Computed values

[r2SCAN+rVV10 with HSE06 band edges] CdZnTe₂(001) [zincblende (100)] contacted by Al(100) (remark: this method failed a lab check: a barrier's change between two metals on one substrate): E_c − E_F at the interface = 0.826 eV, E_F − E_v at the interface = 0.704 eV